Q: What does r2SCAN+rVV10//rev-vdW-DF2 give for Zn(C2H5)2 adsorbed at Ru(0001) with 3.1 nm⁻² of pre-adsorbed Me-amd (1.59 nm² cell, Me-amd: N,N'-dimethylacetamidinate) (remark: the same calculation in rev-vdW-DF2 missed its lab check on clean surfaces)?
A: The adsorption energy (negative values indicate binding) is -1.16 eV.